DFT results

r2SCAN predicts that In5Pt2Ti4 in No. 10 has a Drude plasma frequency of 2.22 eV, a vF,rms of 3.30 ×10⁵ m/s, a product of resistivity and mean free path of 36.0 ×10⁻¹⁶ Ω m², a plasma frequency along the direction where it is lowest of 1.59 eV, a max. plasma freq. of 3.05 eV and a resistivity–mean free path product along the best axis of 22.2 ×10⁻¹⁶ Ω m².
r2SCAN predicts that Ca3Cs4F10 in No. 139 has an electron effective mass m* of 0.63 mₑ.
r²SCAN+rVV10 predicts that CuCsS6 in No. 2 has a m*h (8° off [101]) of 1.3 mₑ, a hole mass 25° off the bc-plane normal of 2.0 mₑ and a hole effective mass along b* of 3.7 mₑ.
r2SCAN gives BABF (BaAl(BO3)F2) in No. 190 a VB1–VB2 splitting of 0.00 eV.